crystal  symmetry  system  method  electron effective mass [electron masses]
Cd4 Se3 Te3 Zn2  Cm  -2.4% uniaxial strain along [010]  DFT-PBE  0.06